Computed values

r²SCAN+rVV10 predicts that the band of the O-H stretch of hydrogen-bonded OH bonded to Si (the 3rd highest in wavenumber of 3 such; one mode per cell) at the reacting site after the step O-H* + Hf(NEtMe)4 → O-Hf(NEtMe)3* + HNEtMe on a-SiO₂ terminated by OH at an areal density of 4.1 nm⁻² (in-plane cell area of 1.5 nm²) (remark: one small patch, and a learned potential made the glass; the product may have lower forms) has a mean length of the stretching bonds of 1.032 Å, a Cartesian force constant between the bond's two atoms (along the bond) of 22.6 eV/Å² and a hydrogen-bond length from H to N of 1.63 Å.
rev-vdW-DF2 gives SiHCl₃(ads) → SiHCl₂(ads) + Cl(ads) on Si-terminated C54-phase TiSi₂(111) (remark: this method missed its lab check; an adsorbed state has a lower form, perhaps behind a barrier; a pose with a barely broken bond is lower; a lower path, on which other bonds change too, may exist) an activation barrier from the adsorbed reactant of 0.61 eV.